monoclinic gallium sesquioxide, pair made of chlorine incorporated on the oxygen sublattice and zinc incorporated on the gallium sublattice, charge +1, spin 1/2, on the Ga site with 4 O at a mean 1.84 Å and the O site with 3 Ga at a mean 1.91 Å, about C1 symmetry, nucleus: Ga with 4 O at 1.81 to 1.89 Å, 3.26 Å from the atom with the most spin by PBEsol on HSE06 geometries (remark: the sign means little, as η is near 1) → quadrupole coupling eQVzz/h of ⁶⁹Ga -24.4 MHz
monoclinic HfO2 in P21/c, Al on Hf's site next to Nb on Hf's site, charge +1, spin 1/2, about C1 symmetry by PBEsol on HSE06 geometries (remark: a lower, rearranged state exists) → net spin on all the Al atoms -0.01 electrons, net spin on all the Hf atoms -0.03 electrons, net spin on all the Nb atoms 0.00 electrons, net spin on all the O atoms 1.04 electrons